First-principles data

## rutile-type SiO2, Al replacing Si (Al_Si), 1/8 substitution
PBE results
a-axis lattice constant: 4.256 Å
unit-cell parameter c: 2.711 Å
average bond length at the dopant site (6 nearest neighbors): 1.873 Å
volume change per atom: 1.727 %